InGa4P4As (R3m), (11-20) surface, 7.9 Å film by DFT (PBEsol) → CBM depth below vacuum 4.13 eV
Sc2PtSn(010) (P21/m), 4.4 Å slab by hybrid DFT (HSE06) → CBM depth below vacuum 3.68 eV
HfSn2GeO8(010) (Cmmm), 10.0 Å slab by DFT (r2SCAN) → CBM depth below vacuum 5.56 eV
Rb2MnHgCl6(100) (Fm-3m), 14.4 Å slab by HISS (remark: not the ground state) → CBM depth below vacuum 4.98 eV
CdSbP(100) (C2), 4.4 Å slab by DFT (r2SCAN) → CBM depth below vacuum 3.45 eV
Na2ThAs2(10-11) (P-3m1), 6.9 Å slab by DFT (r2SCAN) → CBM depth below vacuum 2.38 eV
KBiO2 (C2/c), (100) surface, 15.9 Å film by DFT (PBEsol) → CBM depth below vacuum 3.48 eV
SrOs2O6 (P-31m), (10-11) surface, 10.2 Å film by hybrid DFT (HSE06) → CBM depth below vacuum 4.49 eV
KTlCl2(11-20) (R3m), 6.5 Å slab by DFT (PBEsol) → CBM depth below vacuum 1.91 eV
Cs2AuH5(100) (I4mm), 9.3 Å slab by DFT (PBEsol) → CBM depth below vacuum 1.70 eV
ordered Hg0.25Zn0.75S0.75Se0.25(11-20) (R3m), 9.8 Å slab by DFT (r2SCAN) → CBM depth below vacuum 4.15 eV
ordered RbMg0.5Cd0.5F3(110) (Fm-3m), 11.9 Å slab by r2SCAN+D3(BJ)-ATM → CBM depth below vacuum 3.82 eV
MgTeMoO6, nanosheet by BEEF-vdW → CBM depth below vacuum 5.02 eV
CdSnHg2Se4(010) (Pmn21), 15.0 Å slab by DFT (PBEsol) → CBM depth below vacuum 3.86 eV
Cd2HgSe2Te(100) (Imm2), 11.0 Å slab by DFT (r2SCAN) → CBM depth below vacuum 4.38 eV
LiZnPO4(100) (I-4), 11.8 Å slab by SCAN → CBM depth below vacuum 3.62 eV
Na6AsBi(11-20) (P-6m2), 10.5 Å slab by DFT (PBEsol) → CBM depth below vacuum 3.18 eV
BaPdS2, (110) slab, ca. 11 Å thick, outermost barium exchanged for strontium by WC → CBM depth below vacuum 3.14 eV
ordered Hg0.8Zn0.2Se0.4Te0.6(11-20) (R3m), 8.9 Å slab by DFT (LDA) → CBM depth below vacuum 4.44 eV
KNOF2(100) (Pnma), 3.4 Å slab by DFT (r2SCAN) → CBM depth below vacuum 2.63 eV
ordered Hg0.5Zn0.5Se0.5Te0.5(110) (Pmn21), 7.7 Å slab by r2SCAN+SOC → CBM depth below vacuum 4.07 eV
BaTa2O6(010) (C2/m), 7.8 Å slab by DFT (PBEsol) → CBM depth below vacuum 2.54 eV
PbS(010) (P21/m), 8.0 Å slab by EV93 → CBM depth below vacuum 2.83 eV; vs expt.: PbS (Fm-3m): electron affinity = 4.6 eV (300 K)
CsHSe, (100) slab, ~10 Å thick, indexed on the ordered crystal's axes, outermost Cs replaced by Rb by DFT (r2SCAN) → CBM depth below vacuum 1.36 eV
V2CdBr6, neutral vanadium on the Br site (next to 3 V) in a sheet, cell size N_atoms = 27 by DFT (PBEsol) (remark: not the ground state; doubtful) → CBM depth below vacuum 4.01 eV
CuAlTe2 (Pm), nanosheet, thickness of 2 layers by TASK → CBM depth below vacuum 2.49 eV
LaLuO3(11-20) (P3m1), 7.5 Å slab by SCAN → CBM depth below vacuum 1.10 eV
CaZnP(110) (C2/m), 3.7 Å slab by BEEF-vdW → CBM depth below vacuum 3.58 eV
Ga4GeSb2Te(100) (I-42m), 12.1 Å slab by DFT (LDA) → CBM depth below vacuum 4.01 eV
SrGaAlSe4(101) (P4/nbm), 12.0 Å slab by HSE12 → CBM depth below vacuum 3.40 eV
KHSe3 (P-1), (100) surface, 12.6 Å film by DFT (PBEsol) → CBM depth below vacuum 3.74 eV
Na2TlPO4(100) (I-42m), 8.4 Å slab by PBEsol+D3(BJ) → CBM depth below vacuum 3.38 eV